DFT results

| crystal | space group | functional | result |
|---|---|---|---|
| Gd3NbO7 | P-1 | r2SCAN | elastic constant (C44) 76.2 GPa; elastic constant (C55) 90.9 GPa; elastic constant (C66) 83.8 GPa; elastic constant (C14) 5.4 GPa; elastic constant (C15) -4.0 GPa; elastic constant (C16) 3.1 GPa |
| K2Co(SO4)2·6H2O Tutton's salt | - | r2SCAN+U | bulk modulus 28 GPa |